Compound, Symmetry, Theory, Remark, Magnetic moment per atom [μ_B/atom]
Hf5Nb3, Im-3m, r²SCAN, -, 0.00
LiMg7Fe6Te14, P-3, r²SCAN, the magnetic order is undecided, 0.01
CaIn3Ge4, P3m1, r²SCAN, -, 0.00
Mo6Fe5BeB6, P2_1/m, r²SCAN, -, 0.15
LaRu2, P6_3/mmc, r²SCAN, -, 0.00
Na3BO3, Cmcm, r²SCAN, -, 0.00
SrCuMn2O5, Pnma, r2SCAN+U, -, 0.78
NiTiMoO6, P2/c, r2SCAN+U, -, 0.00
CsRbSrSi4, R3, r²SCAN, -, 0.00
Cu3NiO6, R-3m, r2SCAN+U, -, 0.10
alpha-Zr, P6_3/mmc, r²SCAN, -, 0.00
GeIrF8, P3121, r2SCAN+rVV10, the magnetic order is undecided, 0.03